- Ba1 Ca1 Zn1(1 0 0) surface (space group P4/nmm, no. 129), film thickness 9.6 Å: r²SCAN surface energy 0.61 J/m²
- Cu1 Ni3 Ti2(11-20) surface (space group P-3m1, no. 164), film thickness 4.1 Å: optB86b-vdW (remark: doubtful: it includes the strain energy of another functional's geometry) surface energy 2.03 J/m²
- InAuCuBi (space group P3m1), (11-20) surface, 8.7 Å film: HSE (remark: doubtful: it includes the strain energy of another functional's geometry) surface energy 0.69 J/m²
- In1 Sn1 Sr2(1 1 0) surface (space group Fm-3m, no. 225), film thickness 5.6 Å: GGA-PBEsol surface energy 0.55 J/m²
- Pt1 S4 Y5(1 0 0) surface (space group I4/mmm, no. 139), film thickness 7.8 Å: HSE (remark: doubtful: it includes the strain energy of another functional's geometry) surface energy 1.16 J/m²
- Ir3 Mn1(1 1 1) surface (space group Pm-3m, no. 221), film thickness 8.7 Å: DFT-LDA (remark: doubtful: it includes the strain energy of another functional's geometry) surface energy 2.93 J/m²
- bct tin(0 0 1) surface (space group I4/mmm, no. 139), film thickness 21.9 Å: SevenNet-l3i5 (machine-learned potential) surface energy 0.21 J/m²; vs experimental value: Sn (phase not stated): mean surface energy 0.685 J/m² (at high temperature, zero creep)
- Rh1 Sn2(1 1 0) surface (space group Fm-3m, no. 225), film thickness 11.2 Å: r2SCAN+SOC (remark: doubtful: it includes the strain energy of another functional's geometry) surface energy 0.95 J/m²
- ordered Ga0.2Al0.8As(1 0 0) surface (space group I-4m2, no. 119), film thickness 6.0 Å: r²SCAN surface energy 0.88 J/m²
- YC (space group C2/m), (010) surface, 8.7 Å film: GGA-PBEsol surface energy 1.55 J/m²
- Mg2 O3 Zn1(1 0 0) surface (space group Cmc2_1, no. 36), film thickness 9.8 Å: HSE surface energy 1.44 J/m²
- Ni3 Sb2 Sn2(0 1 0) surface (space group Cm, no. 8), film thickness 10.1 Å: HSE (remark: doubtful: it includes the strain energy of another functional's geometry) surface energy 0.96 J/m²